Relaxed structures from a DFT study of these cases:
- N on Si's site with added H near the interface of SiO2 on Si(001) (model 2)
- N on Si's site near the interface of SiO2 on Si(001) (model 2)

They can include metastable forms and reference structures, such as a clean host or a free molecule. Learned potentials proposed many of the starting structures, and made any amorphous part.

A periodic cell (H6NO84Si166, net moment 1 μB), relaxed in HSE06:
257
Lattice="12.1738 0 0 0 12.1738 0 0.0833 -0.0539 29.9199" pbc="T T T"
H 12.101 8.165 0.1
Si 9.049 6.941 0.253
Si 7.026 10.738 0.584
Si 4.103 5.253 0.706
O 7.838 7.922 0.721
Si 0.929 0.401 0.865
O 8.602 5.568 0.98
Si 10.049 3.006 1.138
O 3.892 6.8 1.118
Si 11.147 7.753 1.143
H 3.52 1.222 1.195
O 2.036 11.425 1.216
Si 4.91 1.742 1.278
Si 0.009 4.098 1.26
Si 10.904 11.639 1.318
O 2.982 9.098 1.944
Si 7.321 8.838 1.997
Si 6.141 0.032 2.271
Si 1.126 2.338 2.329
Si 8.734 4.589 2.285
Si 4.738 3.754 2.403
Si 9.91 1.15 2.534
Si 12.047 6.066 2.508
Si 3.545 7.651 2.465
Si 11.001 9.654 2.526
Si 2.509 10.559 2.517
Si 6.732 4.268 3.576
Si 5.588 8.005 3.558
Si 7.914 0.661 3.693
Si 2.954 3.003 3.711
Si 1.794 6.671 3.743
Si 9.045 9.177 3.679
Si 4.347 11.479 3.685
Si 11.647 1.813 3.909
Si 10.274 5.456 3.866
Si 0.641 10.228 3.899
Si 6.132 6.125 4.93
Si 3.672 1.167 5.019
Si 7.275 2.484 5.049
Si 2.392 4.833 5.087
Si 9.668 7.338 5.11
Si 4.925 9.685 5.089
Si 8.492 10.989 5.057
Si 10.969 3.65 5.19
Si 1.226 8.418 5.216
Si 0.061 12.131 5.19
Si 4.294 5.481 6.34
Si 5.439 1.858 6.425
Si 9.107 3.025 6.448
Si 7.86 6.701 6.431
Si 6.7 10.364 6.44
Si 10.343 11.528 6.433
Si 1.912 0.598 6.493
Si 0.614 4.26 6.516
Si 11.548 7.85 6.514
Si 3.084 9.042 6.489
Si 6.087 0.024 7.762
Si 9.744 1.185 7.776
Si 4.821 3.703 7.809
Si 8.503 4.867 7.777
Si 3.651 7.193 7.846
Si 7.278 8.53 7.786
Si 10.949 9.711 7.805
Si 2.484 10.914 7.799
Si 1.283 2.459 7.865
Si 0.035 6.037 7.917
Si 7.925 0.586 9.117
Si 11.599 1.751 9.121
Si 6.688 4.26 9.13
Si 5.456 7.933 9.139
Si 9.11 9.108 9.133
Si 0.648 10.261 9.127
Si 4.269 11.633 9.132
Si 10.324 5.437 9.16
Si 2.986 3.289 9.313
Si 1.917 6.44 9.333
Si 11.057 3.61 10.448
N 2.448 4.865 10.449
Si 3.653 1.303 10.495
Si 7.327 2.405 10.459
Si 6 6.078 10.462
Si 9.697 7.289 10.485
Si 1.248 8.425 10.51
Si 4.848 9.789 10.484
Si 8.53 10.942 10.484
Si 0.05 12.092 10.505
Si 0.869 4.331 11.56
Si 4.025 5.395 11.596
Si 5.508 1.793 11.846
Si 9.188 2.972 11.784
Si 7.851 6.705 11.829
Si 11.531 7.925 11.835
Si 6.69 10.368 11.82
Si 1.879 0.564 11.862
Si 3.03 9.18 11.851
Si 10.377 11.494 11.851
Si 1.296 2.505 13.025
Si 8.509 4.815 13.046
Si 12.202 6.031 13.007
Si 3.648 7.268 13.027
Si 4.841 3.68 13.056
Si 9.729 1.137 13.175
Si 7.34 8.592 13.181
Si 6.039 12.124 13.239
Si 10.984 9.714 13.298
Si 2.434 10.94 13.328
Si 1.798 6.742 14.33
Si 11.628 1.847 14.355
Si 3.09 3.029 14.444
Si 6.707 4.265 14.422
Si 10.324 5.409 14.359
Si 5.492 7.909 14.419
Si 7.883 0.514 14.557
Si 9.13 9.163 14.66
Si 0.601 10.353 14.735
Si 4.272 11.489 14.72
Si 2.554 4.978 15.626
Si 10.975 3.606 15.719
Si 6.367 6.184 15.728
Si 7.377 2.448 15.774
Si 9.429 7.096 15.775
Si 12.166 0.186 15.934
Si 3.664 1.281 15.913
Si 1.157 8.345 15.929
Si 4.85 9.53 16.046
Si 8.49 10.981 16.116
O 7.898 6.612 16.318
Si 0.622 4.479 16.885
Si 4.243 6.021 16.956
Si 5.562 1.984 17.138
Si 9.331 2.618 17.114
Si 11.485 7.27 17.069
Si 10.111 0.294 17.172
Si 3.21 8.194 17.239
Si 1.791 0.93 17.297
O 12.131 5.843 17.53
Si 6.735 9.944 17.487
O 5.33 3.328 18.023
O 6.011 0.833 18.181
H 2.151 11.969 18.183
Si 1.471 3.02 18.462
O 11.319 8.039 18.479
O 9.106 3.37 18.583
Si 4.289 4.403 18.634
O 2.998 8.475 18.849
O 2.909 3.617 18.962
Si 6.013 11.604 18.966
O 9.978 10.171 19.091
Si 7.278 8.41 19.321
Si 10.524 11.672 19.334
O 8.835 7.891 19.41
O 6.273 7.127 19.477
Si 10.262 8.651 19.506
O 4.54 11.388 19.611
O 0.511 2.988 19.765
O 12.083 11.722 19.815
O 4.888 4.941 20.035
Si 8.905 3.208 20.188
O 7.083 11.695 20.182
O 7.904 1.976 20.462
Si 2.945 8.306 20.46
H 7.034 9.237 20.523
O 9.657 0.066 20.579
Si 5.394 6.356 20.617
O 2.338 0.024 20.791
O 10.33 2.889 20.868
O 1.453 7.887 20.924
O 11 8.665 20.931
Si 8.133 0.459 20.961
O 8.254 4.485 20.952
O 4.085 7.258 20.962
Si 3.659 11.262 20.953
Si 0.758 12.129 21.146
Si 11.906 2.785 21.154
O 3.24 9.725 21.151
O 0.19 1.348 21.724
Si 12.209 7.918 21.704
O 11.709 6.393 21.832
O 6.317 5.973 21.901
O 4.541 11.678 22.232
O 0.088 3.871 22.276
Si 7.352 4.773 22.282
O 0.615 11.019 22.282
H 7.953 0.317 22.408
O 6.601 3.404 22.738
Si 11.993 5.294 22.964
O 0.131 8.66 23.149
O 8.254 5.21 23.562
Si 12.222 10.229 23.551
O 4.995 1.548 23.721
O 1.137 5.765 23.746
Si 4.611 -0.011 23.765
O 10.709 10.744 23.818
O 10.802 5.301 24.038
Si 6.114 2.637 24.08
O 3.166 11.923 24.448
Si 9.408 4.797 24.629
O 5.723 11.376 24.617
O 7.326 1.873 24.849
O 9.538 3.188 24.776
O 0.979 10.51 24.849
O 8.209 10.626 24.808
O 5.449 3.733 25.049
O 5.607 6.342 24.979
O 6.327 8.866 24.991
O 3.22 5.236 25.052
Si 9.725 11.098 25.05
O 9.649 0.541 25.239
Si 1.635 5.401 25.222
Si 6.726 10.381 25.373
Si 8.826 1.919 25.47
Si 4.733 5.087 25.507
Si 2.385 10.99 25.501
O 0.97 3.977 25.657
Si 6.029 7.589 25.913
O 3.296 9.719 25.909
O 9.16 5.479 26.081
O 1.248 6.619 26.221
O 10.31 10.2 26.257
O 2.9 2.446 26.595
Si 1.373 2.912 26.816
O 7.341 7.235 26.785
O 0.44 1.565 26.883
O 4.818 7.894 26.934
O 2.126 11.764 26.891
O 6.651 10.548 27.001
O 8.764 2.205 27.057
O 4.739 5.125 27.122
H 3.615 2.634 27.208
Si 8.255 6.017 27.312
Si 3.711 8.994 27.303
O 12.001 8.506 27.528
Si 1.071 7.432 27.611
Si 11.119 9.881 27.606
Si 0.897 0.228 27.712
O 7.297 4.793 27.795
O 2.405 8.297 27.943
O 12.004 11.207 27.893
O 5.414 2.9 28.133
O 1.157 3.699 28.192
Si 5.762 4.489 28.18
O 5.48 0.275 28.321
O 4.415 10.03 28.343
Si 5.822 10.853 28.389
O 9.289 0.155 28.559
Si 8.864 1.715 28.577
O 9.126 6.576 28.565
O 0.902 6.284 28.759
O 9.999 9.794 28.797
Si 5.847 1.655 29.09
O 1.278 0.714 29.212
O 7.44 1.799 29.326
Si 1.295 4.801 29.341
O 9.847 2.653 29.45
O 5.466 5.122 29.626
Si 9.392 11.09 29.635
O 2.855 4.753 29.821

A periodic cell (H7NO84Si166, charge -2), relaxed in r2SCAN:
258
Lattice="12.1738 0 0 0 12.1738 0 0.0833 -0.0539 29.9199" pbc="T T T"
H 12.069 8.145 0.051
Si 9.043 6.907 0.231
Si 7.016 10.713 0.56
Si 4.091 5.21 0.685
O 7.812 7.87 0.687
Si 0.933 0.381 0.835
O 8.598 5.508 0.909
H 3.511 1.202 1.103
Si 10.052 2.974 1.105
O 3.829 6.758 1.071
Si 11.136 7.718 1.109
O 2.046 11.394 1.144
Si 4.898 1.715 1.245
Si 0.013 4.068 1.24
Si 10.914 11.601 1.263
O 2.96 9.064 1.878
Si 7.282 8.801 1.959
Si 6.118 -0.001 2.249
Si 8.716 4.552 2.246
Si 1.123 2.305 2.317
Si 4.721 3.721 2.386
Si 3.51 7.618 2.431
Si 9.915 1.104 2.476
Si 12.04 6.04 2.482
Si 10.975 9.618 2.48
Si 2.493 10.527 2.465
Si 6.72 4.25 3.549
Si 5.549 7.965 3.533
Si 7.924 0.629 3.635
Si 8.999 9.165 3.619
Si 2.943 2.976 3.706
Si 1.778 6.645 3.732
Si 4.315 11.438 3.667
Si 10.252 5.429 3.831
Si 0.622 10.191 3.841
Si 11.626 1.78 3.886
Si 6.074 6.088 4.925
Si 3.66 1.132 5.003
Si 7.298 2.441 4.981
Si 9.593 7.328 5.034
Si 8.466 10.964 5.027
Si 2.373 4.809 5.083
Si 4.881 9.64 5.085
Si 0.04 12.076 5.141
Si 10.962 3.627 5.172
Si 1.2 8.401 5.194
Si 1.869 0.552 6.448
Si 5.482 1.819 6.351
Si 9.09 3.016 6.423
Si 4.26 5.428 6.374
Si 7.815 6.68 6.402
Si 11.447 7.879 6.41
Si 6.678 10.33 6.42
Si 10.314 11.523 6.407
Si 0.599 4.238 6.515
Si 3.053 8.976 6.523
Si 6.076 -0.006 7.738
Si 9.733 1.185 7.762
Si 1.301 2.395 7.822
Si 4.813 3.578 7.757
Si 8.447 4.852 7.76
Si 12.069 6.089 7.778
Si 7.244 8.499 7.78
Si 10.917 9.715 7.784
Si 2.473 10.894 7.792
Si 3.556 7.108 7.921
Si 7.908 0.576 9.104
Si 11.58 1.797 9.107
Si 6.643 4.218 9.115
Si 10.265 5.45 9.126
Si 5.435 7.856 9.148
Si 9.087 9.105 9.128
Si 0.602 10.338 9.123
Si 4.29 11.544 9.139
Si 3.037 3.126 9.21
Si 1.595 6.553 9.32
N 1.438 5.247 10.342
Si 3.667 1.224 10.422
Si 10.88 3.598 10.446
Si 12.193 -0.014 10.501
Si 7.261 2.378 10.459
Si 6.179 6.09 10.481
Si 9.757 7.322 10.489
Si 1.213 8.552 10.515
Si 4.881 9.722 10.48
Si 8.525 10.946 10.483
H 3.313 5.095 11.066
Si 0.571 4.482 11.54
Si 1.881 0.612 11.834
Si 5.459 1.788 11.847
Si 9.078 2.967 11.799
Si 6.697 10.366 11.835
Si 4.451 5.524 11.914
Si 7.959 6.746 11.854
Si 11.548 7.988 11.871
Si 3.049 9.199 11.854
Si 10.361 11.533 11.857
Si 1.305 2.615 12.932
Si 8.518 4.837 13.097
Si 12.117 6.105 13.119
Si 9.731 1.174 13.19
Si 4.98 3.656 13.203
Si 3.717 7.373 13.156
Si 7.368 8.613 13.216
Si 6.05 12.141 13.245
Si 10.974 9.766 13.317
Si 2.445 10.982 13.309
Si 11.671 1.904 14.324
Si 3.088 3.079 14.428
Si 1.808 6.766 14.357
Si 10.282 5.462 14.463
Si 5.536 7.993 14.523
Si 7.893 0.544 14.582
Si 6.786 4.274 14.563
Si 9.147 9.188 14.702
Si 0.621 10.387 14.729
Si 4.278 11.527 14.728
Si 10.999 3.626 15.743
Si 2.557 5.002 15.656
Si 6.371 6.228 15.821
Si 12.197 0.229 15.914
Si 3.676 1.33 15.905
Si 7.433 2.45 15.876
Si 9.409 7.137 15.87
Si 1.172 8.387 15.951
Si 4.875 9.606 16.116
Si 8.515 11.013 16.14
O 7.876 6.694 16.464
Si 0.63 4.513 16.919
Si 4.225 6.059 17.009
Si 11.508 7.316 17.108
Si 10.165 0.302 17.188
Si 5.561 2.009 17.176
Si 9.399 2.619 17.167
Si 1.816 0.955 17.297
Si 3.219 8.25 17.275
Si 6.77 9.993 17.532
O 12.151 5.882 17.582
O 5.309 3.357 18.06
H 2.161 11.994 18.194
O 5.949 0.872 18.271
Si 1.468 3.03 18.48
O 11.359 8.087 18.534
O 9.2 3.399 18.638
Si 4.264 4.429 18.674
O 3.004 8.539 18.896
O 2.889 3.637 19.042
Si 6.025 11.621 19.01
O 9.934 10.185 19.163
Si 7.293 8.426 19.339
Si 10.532 11.678 19.345
O 8.848 7.875 19.427
O 6.276 7.146 19.503
Si 10.262 8.663 19.539
O 4.551 11.328 19.64
O 0.476 2.937 19.772
O 12.093 11.683 19.847
O 4.893 4.949 20.08
Si 8.932 3.237 20.226
O 7.071 11.736 20.255
O 7.908 2.016 20.474
Si 2.942 8.325 20.495
O 9.676 0.119 20.586
Si 5.394 6.374 20.639
H 7.073 9.23 20.566
O 2.353 0.033 20.815
O 1.449 7.886 20.944
Si 8.152 0.502 20.985
O 10.325 2.914 20.982
O 8.259 4.521 20.967
O 4.084 7.273 20.994
O 10.984 8.673 20.981
Si 3.665 11.255 20.979
Si 11.914 2.762 21.185
O 3.219 9.73 21.234
Si 0.77 12.11 21.165
Si 12.202 7.906 21.719
O 0.183 1.318 21.761
O 11.706 6.373 21.817
O 6.317 5.998 21.933
O 4.567 11.694 22.241
O 0.161 3.855 22.287
Si 7.349 4.79 22.293
O 0.656 10.986 22.298
H 8.004 0.382 22.439
O 6.598 3.412 22.738
Si 12.016 5.28 22.951
O 0.132 8.628 23.179
O 8.252 5.213 23.581
Si 12.229 10.205 23.557
O 4.976 1.566 23.741
O 1.149 5.789 23.733
Si 4.608 -0.001 23.775
O 10.713 10.736 23.785
O 10.818 5.273 24.021
Si 6.124 2.634 24.081
O 3.152 11.915 24.434
Si 9.424 4.773 24.617
O 5.717 11.392 24.638
O 9.549 3.159 24.736
O 7.336 1.838 24.82
O 8.207 10.62 24.771
O 0.967 10.494 24.871
O 3.239 5.197 25.01
O 5.604 6.338 24.961
O 6.316 8.866 24.956
Si 9.728 11.077 25.024
O 5.497 3.731 25.076
O 9.665 0.519 25.23
Si 1.655 5.386 25.198
Si 8.834 1.897 25.448
Si 6.729 10.377 25.359
Si 4.744 5.078 25.504
Si 2.389 10.972 25.497
O 0.98 3.954 25.603
Si 6.041 7.587 25.888
O 3.31 9.696 25.879
O 9.192 5.443 26.076
O 1.289 6.596 26.214
O 10.313 10.155 26.214
O 2.917 2.463 26.583
O 7.373 7.229 26.727
O 0.457 1.537 26.82
Si 1.373 2.899 26.781
O 4.844 7.891 26.929
O 2.153 11.741 26.894
O 8.763 2.204 27.027
O 6.677 10.517 26.987
O 4.724 5.133 27.118
H 3.616 2.631 27.225
Si 8.267 6.003 27.286
Si 3.726 8.989 27.288
O 12.016 8.482 27.492
Si 1.091 7.412 27.606
Si 11.121 9.853 27.573
Si 0.901 0.213 27.684
O 7.289 4.79 27.756
O 12.002 11.19 27.84
O 2.42 8.292 27.932
O 5.416 2.894 28.102
O 1.105 3.69 28.145
Si 5.757 4.486 28.169
O 5.514 0.277 28.262
O 4.417 10.046 28.311
Si 5.842 10.85 28.374
O 9.268 0.127 28.503
Si 8.87 1.698 28.548
O 9.134 6.57 28.53
O 0.926 6.264 28.748
O 9.989 9.766 28.747
Si 5.855 1.649 29.069
O 1.268 0.72 29.175
O 7.45 1.812 29.302
Si 1.299 4.764 29.322
O 9.876 2.627 29.4
O 5.477 5.115 29.617
Si 9.384 11.066 29.598
O 2.88 4.681 29.737

A periodic cell (H7NO84Si166, charge -2), relaxed in r2SCAN:
258
Lattice="12.1738 0 0 0 12.1738 0 0.0833 -0.0539 29.9199" pbc="T T T"
H 12.06 8.169 0.053
Si 9.025 6.95 0.23
Si 7.003 10.76 0.557
Si 4.078 5.256 0.684
O 7.811 7.949 0.652
Si 0.899 0.421 0.844
O 8.54 5.579 0.941
H 3.5 1.249 1.103
Si 10.023 3.021 1.113
O 3.823 6.809 1.057
Si 11.121 7.751 1.11
Si 4.883 1.78 1.225
Si 12.164 4.105 1.242
O 2.005 11.428 1.153
Si 10.868 11.656 1.288
O 2.968 9.114 1.883
Si 7.276 8.844 1.952
Si 6.119 0.077 2.218
Si 1.103 2.345 2.322
Si 8.693 4.601 2.256
Si 4.707 3.772 2.388
Si 3.511 7.66 2.426
Si 9.871 1.168 2.511
Si 12.027 6.075 2.487
Si 10.954 9.653 2.477
Si 2.484 10.571 2.47
Si 5.557 8.002 3.517
Si 6.7 4.286 3.568
Si 8.985 9.184 3.624
Si 4.333 11.515 3.621
Si 7.873 0.685 3.678
Si 2.928 3.019 3.706
Si 1.775 6.682 3.724
Si 10.236 5.468 3.836
Si 0.606 10.201 3.836
Si 11.612 1.819 3.896
Si 6.074 6.133 4.931
Si 3.65 1.174 4.996
Si 4.909 9.729 5.01
Si 8.452 10.99 5.022
Si 7.223 2.499 5.053
Si 2.363 4.847 5.084
Si 9.613 7.362 5.059
Si 12.184 12.087 5.119
Si 10.938 3.667 5.179
Si 1.2 8.425 5.2
Si 1.859 0.53 6.397
Si 9.072 3.036 6.441
Si 4.247 5.494 6.372
Si 7.823 6.707 6.41
Si 3.099 9.078 6.418
Si 6.668 10.368 6.411
Si 10.303 11.518 6.402
Si 5.382 1.891 6.456
Si 0.585 4.27 6.513
Si 11.486 7.853 6.462
Si 6.049 0.02 7.749
Si 1.195 2.347 7.728
Si 9.695 1.171 7.753
Si 8.464 4.877 7.779
Si 3.596 7.276 7.802
Si 7.249 8.536 7.777
Si 10.935 9.716 7.787
Si 2.462 10.908 7.773
Si 4.694 3.708 7.885
Si 12.173 6.098 7.868
Si 7.885 0.576 9.109
Si 11.532 1.77 9.091
Si 6.641 4.257 9.139
Si 10.308 5.452 9.15
Si 5.438 7.908 9.135
Si 9.099 9.115 9.124
Si 0.614 10.336 9.13
Si 4.263 11.568 9.132
Si 1.846 6.615 9.207
Si 2.768 3.042 9.297
N 1.856 4.069 10.26
Si 10.883 3.571 10.445
Si 1.267 8.516 10.444
Si 3.628 1.194 10.504
Si 7.252 2.382 10.461
Si 6.181 6.138 10.486
Si 9.778 7.326 10.485
Si 4.875 9.753 10.492
Si 8.528 10.946 10.485
Si 12.188 12.151 10.496
H 3.308 5.174 11.066
Si 0.732 4.062 11.505
Si 9.085 2.937 11.801
Si 11.622 7.93 11.819
Si 6.706 10.366 11.839
Si 1.856 0.521 11.893
Si 5.461 1.777 11.861
Si 4.462 5.548 11.917
Si 7.982 6.746 11.851
Si 3.055 9.165 11.854
Si 10.376 11.494 11.856
Si 0.119 5.969 12.912
Si 1.272 2.428 13.102
Si 8.546 4.818 13.078
Si 9.729 1.125 13.197
Si 4.964 3.644 13.195
Si 3.762 7.37 13.173
Si 7.392 8.608 13.216
Si 11.019 9.701 13.29
Si 2.445 10.907 13.343
Si 6.048 12.125 13.259
Si 10.408 5.409 14.336
Si 1.843 6.709 14.314
Si 11.63 1.787 14.426
Si 3.105 3.03 14.471
Si 6.8 4.245 14.53
Si 5.577 7.984 14.537
Si 7.894 0.51 14.59
Si 9.188 9.159 14.686
Si 4.283 11.491 14.742
Si 0.621 10.319 14.755
Si 11.012 3.604 15.736
Si 2.575 4.972 15.661
Si 6.419 6.191 15.789
Si 9.49 7.079 15.789
Si 3.693 1.282 15.942
Si 7.44 2.431 15.861
Si 1.186 8.305 15.926
Si 12.18 0.131 15.995
Si 4.89 9.578 16.131
Si 8.53 10.978 16.146
O 7.964 6.606 16.377
Si 0.646 4.476 16.923
Si 4.265 6.021 16.997
Si 11.528 7.259 17.095
Si 10.14 0.284 17.232
Si 5.59 1.978 17.188
Si 9.398 2.616 17.165
Si 1.822 0.902 17.326
Si 3.233 8.2 17.263
Si 6.783 9.964 17.545
O 12.159 5.833 17.61
O 5.339 3.32 18.082
H 2.186 11.951 18.228
O 6.03 0.846 18.268
Si 1.482 2.992 18.485
O 11.35 8.074 18.493
O 9.179 3.391 18.635
Si 4.285 4.398 18.671
O 2.996 8.496 18.88
O 2.909 3.601 19.028
Si 6.048 11.602 19.024
O 9.925 10.163 19.166
Si 7.306 8.396 19.343
O 8.858 7.842 19.425
Si 10.508 11.659 19.383
O 6.284 7.119 19.495
Si 10.269 8.639 19.521
O 4.557 11.353 19.633
O 0.498 2.934 19.785
O 12.076 11.671 19.863
O 4.89 4.931 20.082
Si 8.931 3.219 20.225
O 7.07 11.708 20.29
O 7.918 1.989 20.48
Si 2.949 8.311 20.483
Si 5.397 6.357 20.634
H 7.086 9.195 20.573
O 9.668 0.069 20.651
O 2.345 0.025 20.807
Si 8.144 0.483 21.02
O 10.332 2.894 20.962
O 8.264 4.502 20.972
O 4.093 7.265 20.988
O 1.461 7.877 20.955
O 11.004 8.662 20.955
Si 3.665 11.257 20.968
Si 11.919 2.756 21.188
O 3.234 9.725 21.201
Si 0.766 12.102 21.172
Si 12.208 7.9 21.717
O 0.186 1.313 21.768
O 11.704 6.369 21.811
O 6.318 5.988 21.928
O 4.549 11.698 22.241
O 0.145 3.85 22.296
Si 7.351 4.783 22.294
O 0.662 10.983 22.309
H 7.974 0.39 22.474
O 6.601 3.405 22.74
Si 12.007 5.281 22.952
O 0.119 8.627 23.177
O 8.245 5.221 23.581
Si 12.222 10.203 23.564
O 4.963 1.576 23.742
O 1.139 5.799 23.729
Si 4.591 0.01 23.774
O 10.708 10.74 23.793
O 10.81 5.287 24.022
Si 6.113 2.643 24.086
O 3.135 11.928 24.436
Si 9.416 4.784 24.619
O 5.703 11.407 24.636
O 9.54 3.169 24.727
O 7.321 1.852 24.838
O 8.197 10.64 24.77
O 0.959 10.492 24.88
O 3.228 5.221 25.004
O 5.595 6.364 24.956
O 6.31 8.887 24.961
Si 9.719 11.091 25.027
O 5.483 3.754 25.065
O 9.658 0.534 25.23
Si 1.645 5.411 25.199
Si 8.827 1.912 25.449
Si 6.719 10.399 25.361
Si 4.734 5.103 25.495
Si 2.377 10.987 25.504
O 0.968 3.984 25.614
Si 6.035 7.607 25.89
O 3.305 9.718 25.887
O 9.185 5.452 26.078
O 1.281 6.629 26.207
O 10.293 10.172 26.224
O 2.906 2.483 26.574
O 7.37 7.246 26.724
O 0.446 1.563 26.822
Si 1.365 2.923 26.785
O 4.843 7.914 26.936
O 2.135 11.763 26.897
O 8.772 2.233 27.025
O 6.665 10.548 26.988
O 4.712 5.166 27.109
H 3.611 2.653 27.21
Si 8.26 6.019 27.286
Si 3.722 9.009 27.296
O 12.007 8.51 27.496
Si 1.081 7.438 27.603
Si 11.108 9.879 27.581
Si 0.885 0.239 27.687
O 7.276 4.811 27.756
O 11.985 11.218 27.841
O 2.413 8.311 27.935
O 5.397 2.925 28.076
O 1.108 3.707 28.154
Si 5.741 4.515 28.16
O 5.484 0.309 28.253
O 4.41 10.068 28.318
Si 5.828 10.885 28.374
O 9.256 0.156 28.502
Si 8.858 1.726 28.547
O 9.126 6.581 28.534
O 0.908 6.286 28.739
O 9.983 9.798 28.763
Si 5.832 1.685 29.049
O 1.241 0.748 29.182
O 7.428 1.843 29.281
Si 1.283 4.791 29.325
O 9.854 2.654 29.412
O 5.458 5.142 29.61
Si 9.365 11.1 29.603
O 2.861 4.721 29.751
